First-principles data

Fe replacing Si in monoclinic Cu2SiS3 (1 in 6) was studied in DFT (r2SCAN), where its substitution energy equals 0.45 eV.

P replacing S (3-fold site) in HfSnS2Se2 in C2 (1 in 8) was studied in DFT-PBEsol, where its substitution energy equals 1.72 eV.

Within DFT-PBEsol, Zr replacing Mo in gamma-molybdenum monocarbide in P-6m2 (1 in 18) is found to have a substitution energy of 0.85 eV.

Within DFT-PBEsol, Mn substituting for Ni in MoNiAl10 in R-3 (1 in 4) is found to have a substitution energy of -0.55 eV.

Within DFT (r2SCAN), Sr substituting for K (9-fold site) in KInBr3 in P-3 (1 in 8) is found to have a substitution energy of -0.78 eV.

Within TM, Zn replacing Al (9-fold site) in LaIrAl6 in P4/mmm (1 in 24) (remark: doubtful: it includes the strain energy of another functional's geometry) is found to have a substitution energy of 0.57 eV.

Within MACE-MPA-0 (machine-learned potential), Ge replacing Sb in Ti4C2SbP in P-6m2 (1 in 4) is found to have a substitution energy of -0.51 eV.

Within TM, Pb substituting for Sn in CdSnPSb in P1 (1 in 10) (remark: doubtful: it includes the strain energy of another functional's geometry) is found to have a substitution energy of 0.78 eV.

P replacing As (next to 6 Hf) in Hf3ZrBi2As2 in P3m1 (1 in 8) was studied in OFR2 (remark: doubtful: it includes the strain energy of another functional's geometry), where its substitution energy equals -0.76 eV.

Within hybrid DFT (HSE06), Ni substituting for Cu in YbPdCu4 in F-43m (1 in 16) is found to have a substitution energy of 0.21 eV.

N replacing S (site 2 of 3) in ordered PbS0.5Se0.5 in Pm (1 in 6) was studied in hybrid DFT (HSE06) (remark: doubtful), where its substitution energy equals 4.14 eV.

Sn replacing In (next to 1 As and 3 Sb) in InAlAsSb in P3m1 (1 in 8) was studied in BEEF-vdW (remark: doubtful), where its substitution energy equals 0.59 eV.

Se replacing As in Al4N2PAs in P3m1 (1 in 4) was studied in OFR2 (remark: doubtful: it includes the strain energy of another functional's geometry), where its substitution energy equals -0.19 eV.

Within r2SCAN+D3(BJ)-ATM, Ir replacing Ga in IGZO in R3m (1 in 4) is found to have a substitution energy of 6.09 eV.

Ge replacing Cd in cadmium silicon phosphide in I-42d (1 in 10) was studied in DFT-PBEsol, where its substitution energy equals 1.59 eV.

Within WC, Ag replacing Rh in Y2RhSi2 in C2/m (1 in 6) (remark: doubtful: it includes the strain energy of another functional's geometry) is found to have a substitution energy of 1.69 eV.

Within hybrid DFT (HSE06), Sc replacing vanadium in Li3VOF5 in P1 (1 in 4) (remark: doubtful: the cell isn't fully relaxed) is found to have a substitution energy of -0.19 eV.

Within PET-OMat-S+D3(BJ) (machine-learned potential), In replacing Mg in MgZnSi2P4 in I-4 (1 in 5) is found to have a substitution energy of 0.94 eV.

Within PET-OMat-S (machine-learned potential), In substituting for Ti in Hf2TiGeO8 in Pmmm (1 in 4) is found to have a substitution energy of 5.81 eV.

C replacing N (next to 3 Al and 1 Sc) in ScGaAlN3 in P6_3mc (1 in 18) was studied in DFT-PBEsol, where its substitution energy equals 4.21 eV.

Within DFT (LDA), Pb replacing Ga in ordered Zr2Ga0.5Al0.5 in P4/mcc (1 in 4) (remark: doubtful: it includes the strain energy of another functional's geometry) is found to have a substitution energy of 0.86 eV.

Lu replacing La in La2Au3GaAl4 in C222 (1 in 6) was studied in DFT-PBEsol, where its substitution energy equals 0.82 eV.

Within DFT (r2SCAN), Mn replacing Cr (site 1 of 3) in Cr3HfTi2N6 in P3m1 (1 in 12) is found to have a substitution energy of 0.54 eV.

Within hybrid DFT (HSE06), Co replacing Rh in V3RhAu in I4mm (1 in 5) is found to have a substitution energy of 1.70 eV.